Simulation summary

AgAuSe (#67) by rev-vdW-DF2 (remark: doubtful: it includes the strain energy of another functional's geometry) => formation energy 0.15 eV per atom
Y₂GeSnO₇ (#8) by DFT (PBE) => formation energy -2.51 eV per atom
ordered Cd₀.₅Zn₀.₅SiS₃ (#146) by DFT (PBE) (remark: doubtful: it includes the strain energy of another functional's geometry) => formation energy -0.49 eV per atom
Mg₂La (#71) by DFT (PBE) => formation energy -0.07 eV per atom
BiScO₃ (#160) by r2SCAN meta-GGA (remark: doubtful: it includes the strain energy of another functional's geometry) => formation energy -2.53 eV per atom
Ta₂CGe (#166) by DFT (PBE) (remark: doubtful: it includes the strain energy of another functional's geometry) => formation energy -0.38 eV per atom
RbCs₄F₃Br₂ (#123) by DFT (PBEsol) => formation energy -2.45 eV per atom
LaSi₂NbO₈ (#119) by r2SCAN meta-GGA (remark: doubtful: it includes the strain energy of another functional's geometry) => formation energy -3.03 eV per atom
LiTaO3 (Cmcm) by DFT (PBE) => formation energy -2.54 eV per atom; vs experimental value: LiTaO3 (hexagonal, R3c): formation enthalpy -1419.2 kJ/mol, or -2.9418 eV/atom (298 K)
ScBN2 (R32) by rev-vdW-DF2 => formation energy -1.15 eV per atom
NiV₂ (#225) by PET-OMat-S (machine-learned potential) => formation energy 0.45 eV per atom
Th₂GaH₄ (#140) by r2SCAN meta-GGA => formation energy -0.59 eV per atom
Co₃Bi₂S₂ (#12) by SevenNet-0 (machine-learned potential) => formation energy -0.23 eV per atom
W4PCl (P4mm) by rev-vdW-DF2 => formation energy 0.05 eV per atom
Ge2VSbS5 (P3m1) by rev-vdW-DF2 => formation energy -0.47 eV per atom
LiV₂O₄ (#11) by vdW-DF => formation energy -2.52 eV per atom
SrCaSn2O6 (P4/mmm) by DFT (PBEsol) (remark: doubtful: it includes the strain energy of another functional's geometry) => formation energy -2.06 eV per atom
Dy₂Fe₁₂P₇ (#174) by DFT (PBE) => formation energy -0.73 eV per atom
KBa₃Ru₂O₉ (#194) by r2SCAN meta-GGA (remark: doubtful: it includes the strain energy of another functional's geometry) => formation energy -2.04 eV per atom
rock-salt LaTe (Fm-3m) by PET-OMAD-S (machine-learned potential) => formation energy -1.42 eV per atom; vs experimental value: formation enthalpy -279.2 kJ/mol (298 K, Knudsen effusion mass spectrometry)
Hf2Ti2VN5 (Imm2) by vdW-DF (remark: doubtful: it includes the strain energy of another functional's geometry) => formation energy -1.73 eV per atom
InAlO₃ (#12) by DFT (PBE) (remark: doubtful: it includes the strain energy of another functional's geometry) => formation energy -2.13 eV per atom
Mg₅ZnS₆ (#123) by r2SCAN meta-GGA => formation energy -1.52 eV per atom
Ru₃Co₆Ni₅ (#156) by DFT (PBE) (remark: doubtful: it includes the strain energy of another functional's geometry) => formation energy 0.11 eV per atom